First-principles data

[r2SCAN] tetragonal TaCu5Au4 (space group P4/mmm, #123): plasma frequency = 5.01 eV, rms Fermi velocity = 6.26 ×10⁵ m/s, resistivity times mean free path = 12.8 ×10⁻¹⁶ Ω m², lowest plasma frequency = 3.17 eV, highest plasma frequency = 5.71 eV, resistivity times mean free path along best axis = 9.79 ×10⁻¹⁶ Ω m²
[r2SCAN] hexagonal MgRh3B2 (space group P6/mmm, #191): plasma frequency = 4.40 eV, rms Fermi velocity = 7.39 ×10⁵ m/s, resistivity times mean free path = 19.0 ×10⁻¹⁶ Ω m², lowest plasma frequency = 4.11 eV, highest plasma frequency = 4.94 eV, resistivity times mean free path along best axis = 15.7 ×10⁻¹⁶ Ω m²
[r2SCAN] Nb6Cu7 (space group R-3m): plasma frequency = 3.00 eV, rms Fermi velocity = 2.62 ×10⁵ m/s, resistivity times mean free path = 15.3 ×10⁻¹⁶ Ω m², lowest plasma frequency = 2.91 eV, highest plasma frequency = 3.05 eV, resistivity times mean free path along best axis = 14.8 ×10⁻¹⁶ Ω m²
[r2SCAN] tetragonal Y2ScPd2 (space group P4/mbm, #127): plasma frequency = 2.34 eV, rms Fermi velocity = 2.56 ×10⁵ m/s, resistivity times mean free path = 25.3 ×10⁻¹⁶ Ω m², lowest plasma frequency = 1.88 eV, highest plasma frequency = 3.06 eV, resistivity times mean free path along best axis = 15.6 ×10⁻¹⁶ Ω m²
[r2SCAN] orthorhombic Sc3Rh2Ga9 (space group Immm, #71): plasma frequency = 3.07 eV, rms Fermi velocity = 4.25 ×10⁵ m/s, resistivity times mean free path = 24.9 ×10⁻¹⁶ Ω m², lowest plasma frequency = 2.72 eV, highest plasma frequency = 3.48 eV, resistivity times mean free path along best axis = 22.5 ×10⁻¹⁶ Ω m²
[r2SCAN] SrPd3Bi2 (space group C2/m): plasma frequency = 3.76 eV, rms Fermi velocity = 5.24 ×10⁵ m/s, resistivity times mean free path = 19.4 ×10⁻¹⁶ Ω m², lowest plasma frequency = 2.84 eV, highest plasma frequency = 4.51 eV, resistivity times mean free path along best axis = 13.5 ×10⁻¹⁶ Ω m²
[r2SCAN] Mg8Au2In3 (space group Cmmm): plasma frequency = 5.21 eV, rms Fermi velocity = 8.21 ×10⁵ m/s, resistivity times mean free path = 15.7 ×10⁻¹⁶ Ω m², lowest plasma frequency = 4.75 eV, highest plasma frequency = 5.71 eV, resistivity times mean free path along best axis = 13.2 ×10⁻¹⁶ Ω m²
[r2SCAN] orthorhombic La2Rh2Ga (space group Immm, #71): plasma frequency = 3.69 eV, rms Fermi velocity = 4.07 ×10⁵ m/s, resistivity times mean free path = 16.4 ×10⁻¹⁶ Ω m², lowest plasma frequency = 2.92 eV, highest plasma frequency = 4.59 eV, resistivity times mean free path along best axis = 11.8 ×10⁻¹⁶ Ω m²